Simulation summary

formula, symmetry, case, method, remark, result
"monolayer of MoS2, then modified (S replaced by O: 0.7 per nm²)", -, "recoil ejection of Mo from the surface, kick along the outward normal to the Mo atom, which has 5 Mo-S and 1 Mo-O bonds to the surface and lies 1.63 Å below the highest atom, 1.40 nm² cell at 0 K", r2SCAN molecular dynamics, not checked against measurements; it probably has to squeeze past another atom, threshold energy for recoil ejection 21.8 eV; minimum recoil energy for ejection over the removal energy at frozen geometry 1.59
the aqueous cleavage of the Si-N bond of Si(OH)3-NH2 (a cluster model of silicon nitride) by HF2⁻, -, "2 further explicit waters, etchant at 1 mol/L, associative path", PBE0-D3(BJ)/SMD//B3LYP-D4, this method missed its lab check; ωB97M-V's Si-N barriers are far below those from measured etch rates, "overall free-energy barrier ΔG‡ (25 °C, largest climb from the reactants or any earlier minimum) 39.5 kJ/mol; log10 of the Eyring rate constant per bond (s⁻¹) at 25 °C and 1 M etchant 5.9"
AlCl2(H2O)-SbH2(aq), -, before the bond indicated by the dash is attacked, B3LYP-D4/C-PCM, -, Al–Sb distance to the leaving group 2.647 Å
one HCl molecule on free-standing monolayer h-BN with a 13-atom hole (the three rings about one B) whose 9 rim atoms each carry one H, -, -, r2SCAN+rVV10, -, "vibrational zero-point correction to the saddle-point energy for permeation, measured from the free gas 0.027 eV"
HZO, Pc, "(Ga(Hf) + Ga(Hf)) complex, polar orthorhombic phase, Hf and Zr in alternate (001) planes, charge -1, spin 1/2, about C1 symmetry, nucleus: O with 1 Ga at 1.90 Å, 1 Zr at 2.16 Å and 1 Hf at 2.23 Å, 2.88 Å from the atom with the most spin", r2SCAN on HSE06 geometries, this charge is never the stable one; in a test radical the isotropic part was over 25% off the all-electron value, isotropic hyperfine interaction with the oxygen-17 nucleus -7.10 MHz; ¹⁷O anisotropic HFCC A_aniso (A∥ = A_iso + 2A_aniso) -6.22 MHz
gas-phase dissociative electron attachment e⁻ + AsCl2(OiPr) → AsCl(OiPr)⁻ + Cl, -, -, r2SCAN-D4//ωB97X-D3(BJ), not checked against measurements, 0 K thermochemical limit for the reaction 2.18 eV
shorted capacitor of tetragonal (P4mm) PbTiO3 (001) on SrO-ended SrRuO3(001) and under Au(001), -, "17 cation planes terminated by TiO2, cubic perovskite SrRuO3 and fcc Au electrodes strained to the film, abrupt, single domain, P pointing away from the top electrode after spontaneous back-switching from the opposite direction", r2SCAN+rVV10, "not checked against measurements; the top electrode is strained by up to 5.7%; carriers spilled into the film in r2SCAN+rVV10, so barriers and fields reflect a pinned band edge, not the interface", zero-field out-of-plane polarisation of the structure at the centre of the film 63.5 μC cm⁻²
OH-terminated amorphous SiO2 (4.1 OH nm⁻²), -, "C atom (in a molecule with no bond to the surface; bonded to 3 C and Ru; one of 3 alike) of intact adsorbed (2,4-dimethylpentadienyl)(ethylcyclopentadienyl)ruthenium, adsorption density 0.69 nm⁻²", PBEsol ΔSCF on r2SCAN+rVV10 geometries, "not checked against measurements; one small patch, and a learned potential made the glass; the surface is metastable, as it has a lower form", "core-level C 1s binding-energy shift (relative to C bonded to 3 C and Ru in gaseous Ru(EtCp)(dmpd), a mean over 3 such atoms) 0.16 eV"
gaseous Ni(EtCp)(SiH3), -, -, PW6B95-D3(BJ)//ωB97X-D3(BJ), "the singlet is spin-contaminated, so the true gap may be twice this", singlet–triplet gap (ES − ET) 33.8 kJ/mol
"NH2/NH3 (3:1) on AlN(0001), one ligand per top Al atom", -, "one impact of a neutral 25 eV Ar atom, normal incidence at 0 K, aimed 0.1 Å off the highest Al, the path missing an H 0.6 Å above the top by 0.75 Å and a second H 0.5 Å above the top by 0.90 Å", r2SCAN molecular dynamics, "one trajectory, not a mean", "Ar projectile depth at deepest penetration (from the topmost host atom, positive downward) -0.23 Å; closest approach d_min of the incident particle to any Al atom 3.10 Å; closest approach d_min of the incident particle to any H atom 1.71 Å; closest approach d_min of the incident particle to any N atom 1.76 Å"
zirconium, P6_3/mmc, "interstitial C (C(i)) diffusion, at the energy maximum along the (001) in-plane migration path, C 6-fold coordinated by Zr", r²SCAN, -, q_Bader(C) -2.06 e; QTAIM atomic basin volume of C 14.9 Å³
non-crystalline In–Ga–Zn oxide with [In]:[Ga]:[Zn] = 10:1:1, -, "O atom (bonded to 4 In; 3.46 Å from the defect) at interstitial H (charge -1; as H on metal; nearest metals Zn at 1.8 Å, In at 1.9 Å, In at 2.9 Å, In at 3.3 Å and In at 3.4 Å)", r²SCAN, "not checked against measurements; a learned potential made the glass; the structure isn't a minimum in HSE06; usually not the lowest form at this charge; without the cell's charged background, about 0.2 eV higher per unit of positive charge; with the core hole its sign may differ", "initial-state contribution to the O 1s binding energy shift from the average over O atoms in the defect-free film -0.55 eV; O 1s BE shift (initial state only, same atom, defective minus pristine) -0.07 eV"
Sb at the Σ19 (116)[1-10] symmetric tilt grain boundary in bcc Mo, -, one solute atom per 0.61 nm², GGA-PBEsol, only its sign in r2SCAN was checked against measurements, "Rice-Wang ΔW_sep per solute, no solute migration to a better surface site after cleavage (< 0 embrittling) -1.31 eV"
reconstructed clean β-Si3N4(0001), -, "recoil ejection of Si from the surface, kick along the outward normal to the Si atom, which has 3 Si-N bonds to the surface and lies 0.66 Å below the highest atom, 1.50 nm² cell at 0 K, one trajectory after a recoil of 17.81 eV, the departing fragment being the kicked atoms with any ligands that hung on them, less any that have broken away", r2SCAN molecular dynamics, -, normal-component kinetic energy of the leaving fragment at 44.06 fs 3.09 eV; normal-component kinetic energy of the leaving fragment at 58.09 fs 0.87 eV; normal-component kinetic energy of the leaving fragment at 76.22 fs 3.44 eV; normal-component kinetic energy of the leaving fragment at 87.84 fs 1.34 eV
clean InAs(110) slab, -, "band of the symmetric C-H stretch of CH3 bonded to N (one mode per cell) at the reacting site after the step SiMe3(NMe2) → SiMe3* + NMe2*, slab model with a cell area of 1.6 nm²", GGA-PBEsol, the product may have lower forms, harmonic vibrational frequency 2799 cm⁻¹
bare GaN(10-10), -, "ordered monolayer of the phosphonic acid C10H6F17O3P (R-PO(OH)2 → RPO3H* + H*, R = 1H,1H,2H,2H-perfluorodecyl, H* on a surface anion), 2.03 molecules per nm², 1 per cell", BEEF-vdW on rev-vdW-DF2 geometries, "not checked against measurements; protons moved, so the layer isn't quite the equation's product", energy of reaction per attached molecule starting from the unfunctionalised substrate and the gas (negative if downhill) -5.63 eV
monoclinic zirconia, -, "Nb(Zr) center, charge -1, spin 1, about C1 symmetry, nucleus: Zr with 7 O at 2.05 to 2.29 Å, 3.43 Å from the atom with the most spin", r2SCAN on HSE06 geometries, hardly checked against measurements for such a metal; the isotropic part is numerically unsure by about 3 MHz; the isotropic part lacks core polarization; in a test radical the isotropic part was over 25% off the all-electron value, ⁹¹Zr isotropic hyperfine coupling constant -1.56 MHz
Si–N bond rupture upon HF attack on the silicon nitride model compound Si(NH2)3-NH2 in aqueous media, -, "2 extra explicit H2O, [etchant] = 1 M, associative pathway", PBE0-D3(BJ)/SMD//B3LYP-D4, this method missed its lab check; the change with temperature is unreliable; ωB97M-V's Si-N barriers are far below those from measured etch rates, log10 of the Eyring rate constant per bond (s⁻¹) at 80 °C and 1 M etchant 10.2
amorphous InGaZnO4 with a low mass density of 4.75 g cm⁻³, -, "O atom (neighbours Ga at 1.85 Å (which has 4 O), In at 2.09 Å (4 O), Zn at 2.10 Å (4 O), In at 2.28 Å (6 O); 3.11 Å from the defect) at an O vacancy holding one H (charge 0; as H on metal; the missing O was bonded to 3 In; nearest metals In at 1.8 Å, In at 2.0 Å, In at 2.2 Å, Zn at 3.1 Å and Zn at 3.3 Å)", r²SCAN, not checked against measurements; a learned potential made the glass; it may ionize in a larger cell; this form is never the stable one in HSE06, isotropic component of the ¹⁷O hyperfine tensor -57.1 MHz; smallest-magnitude principal component of the oxygen-17 hyperfine interaction -47.9 MHz; principal value of A(¹⁷O) with the second-largest magnitude -48.0 MHz; principal ¹⁷O hyperfine coupling constant of largest magnitude -75.4 MHz
amorphous In-Ga-Zn oxide (In:Ga:Zn = 3:2:1), -, "In atom (neighbours O at 2.14, 2.14, 2.22, 2.22 and 2.53 Å; H at 1.91 Å; nearest metal Ga at 3.00 Å; 1.91 Å from the defect) at an O vacancy holding two H (charge 0; as two H on metals; the missing O was bonded to 2 In and 1 Ga; nearest metals Ga at 2.0 Å, In at 2.0 Å, In at 2.2 Å, Ga at 3.2 Å and Ga at 3.4 Å)", r²SCAN, "such values missed their lab check, which had only other elements; a learned potential made the glass; the sign means little, as η is near 1", ¹¹⁵In C_Q 103 MHz; quadrupole asymmetry parameter η 0.97
c-indium oxide, -, "(Mg(In) + V(O)) complex, In site with O coordination number 6 and average bond distance 2.19 Å, supercell moment 1 μB for charge +2, 0 μB for charge +1, metastable atomic arrangement for charge +1", HSE, such values missed their lab check, "accepting-mode phonon energy ħΩ for charge state +2, along the +2/+1 configuration coordinate 28 meV; Franck–Condon relaxation energy in charge state +1 after a vertical transition from charge state +2 1.40 eV; Huang–Rhys factor S for relaxation in charge state +1 from the geometry of charge state +2 33; accepting-mode phonon energy ħΩ for charge state +1, along the +2/+1 configuration coordinate 39 meV; FWHM at 0 K of the luminescence from electron capture by a centre of charge +2 0.58 eV"
gaseous MoCp2(OMe)2, -, name: bis(cyclopentadienyl)dimethoxomolybdenum, binary-encounter-Bethe (BEB) theory on G0W0 levels//ωB97X-D3(BJ), not checked against measurements, electron-impact TICS at 50 eV 39.9 Å²; electron-impact TICS at 70 eV 42.0 Å²; electron-impact TICS at 100 eV 40.8 Å²; electron-impact TICS at 200 eV 32.3 Å²; electron-impact TICS at 500 eV 19.0 Å²; electron-impact TICS at 1000 eV 11.5 Å²
"initially bare Ru(10-10), after adsorbing 6.5 Br per nm²", -, "reaction 1/2 Br2(g) → Br(surface), 0.92 nm² cell", RPBE//r2SCAN+rVV10, r2SCAN+rVV10 missed its lab check; r2SCAN+rVV10's magnetism here may be an artefact, mean ΔE_rxn from zero up to this coverage -1.74 eV; mean ΔE_rxn from 4.4 nm⁻² up to this coverage -1.08 eV
"initially bare bixbyite Y2O3(111), after replacing 6.2 O per nm² by 2 Br each", -, 1.94 nm² cell, RPBE//r2SCAN+rVV10, "a rebuilt layer, which a real surface needn't reach", "vacuum potential energy step change from the unmodified surface, relative to the deep-slab potential 2.36 eV"
reaction Rh(C2H4)2(acac)* → Rh(CH3C(O)CHC(CH2)O)(C2H4)2* + H* on Rh(111) precovered with 11.4 Al per nm², -, "1.57 nm² cell, acac: acetylacetonate", rev-vdW-DF2, "the layer has a lower arrangement that the search missed; the barrier may be far too high, as the path may not begin at the reactant's lowest pose; the surface itself rearranges; the search may have missed a lower arrangement of the layer", "C-H bond length in the transition state (breaking bond) 1.57 Å; magnitude of the imaginary vibrational wavenumber at the saddle point, slab kept rigid 872 cm⁻¹; Q_ads^TS (Bader, net) -3.51 e; ZPE correction to the forward barrier -0.15 eV"
amorphous In-Ga-Zn oxide (In:Ga:Zn = 1:4:1), -, "O atom (bonded to 2 Ga and 1 Zn; 3.47 Å from the defect) at an O vacancy holding one H (charge +1; as H on metal; the missing O was bonded to 1 In, 1 Ga and 1 Zn; nearest metals Ga at 1.9 Å, In at 2.1 Å, Zn at 2.2 Å, Ga at 3.5 Å and Zn at 3.6 Å)", r²SCAN, such values missed their lab check; a learned potential made the glass, ¹⁷O C_Q 5.05 MHz; quadrupole asymmetry parameter η 0.35
Al2 Sc1, Fd-3m, "isolated 0.5 nm thick (100) slab, 5 atomic planes, Al termination top and bottom, 300 K, I ∥ the less conductive in-plane <110> axis", r²SCAN, not checked against measurements, ballistic conductance per unit width for a Fermi level shift of -0.2 eV 3.92 G₀/nm; ballistic conductance per unit width for a Fermi level shift of -0.1 eV 3.44 G₀/nm; ballistic conductance per unit width for a Fermi level shift of +0.1 eV 1.99 G₀/nm; ballistic conductance per unit width for a Fermi level shift of +0.2 eV 2.04 G₀/nm
gaseous LaCl2(OtBu), -, name: (tert-butoxo)dichlorolanthanum, G0W0@ωB97X-D3(BJ)//ωB97X-D3(BJ), not checked against measurements, "binding energy of occupied level 19, counted from the highest, with levels of like energy grouped 30.4 eV"
the aqueous cleavage of the Si-O bond of SiF3-OH by water (helped by H3PO4), -, "3 further explicit waters, etchant at 1 mol/L, associative path", PBE0-D3(BJ)/SMD//B3LYP-D4, this method missed its lab check; the change with temperature is unreliable, log10 of the Eyring rate constant per bond (s⁻¹) at 80 °C and 1 M etchant 5.7; log10 of the Eyring rate constant per bond (s⁻¹) at 160 °C and 1 M etchant 5.1
vapor-phase SiH2 insertion into a bond of Al(CH3)2Cl producing Al(SiH2Cl)(CH3)2, -, -, ωB97M-V//ωB97X-D3(BJ), -, Gibbs free energy of reaction at 400 °C and 1 bar -33.8 kJ/mol
C on Si's site near the interface of SiO2 on Si(001) (model 3), -, "1.4 Å deep in the a-SiO2 layer measured from interface 2, bonded to 4 O", HISS, one site in one model; shallow levels aren't counted, stable charge state throughout the Si band gap 0.00 e
clean Au(111) surface, -, "band of the antisymmetric deformation of CH3 bonded to Si (mixed with the umbrella of CH3 bonded to N; 7 modes per cell) at the reacting site after the step SiMe3(NMe2) → SiMe3* + NMe2*, slab model with a cell area of 1.2 nm²", r2SCAN+rVV10, not checked against measurements; the real surface's full reconstruction is left out; the product may have lower forms, IIR per cell (E ⊥ surface) 2.9 km/mol